First-principles data

[HSE] 3C-SiC (F-43m), Pt on Si's site, 3C polytype, charge +1, spin 1/2, about C1 symmetry, nucleus: Si with 4 C at 1.88 Å, 3.15 Å from the atom with the most spin (remark: the isotropic part lacks core polarization): isotropic hyperfine interaction with the ²⁹Si nucleus = -12.8 MHz, anisotropic part b of the silicon-29 hyperfine interaction (where A∥ = a + 2b) = -1.49 MHz